Simulation summary

Compound  Space group  Functional  ΔEf [eV/atom]
intermetallic YAl₂Ga₆  P6/mmm  SevenNet-0 (machine-learned potential)  -0.18
scandium hafnium gold silicide ScHfAu₄Si₂  Amm2  HSE06  -0.50